Formula  Symmetry  Method  Formation energy [eV per atom]
monoclinic ScGe2InSeS4  Cm, No. 8  MACE-MPA-0 (machine-learned potential)  -0.7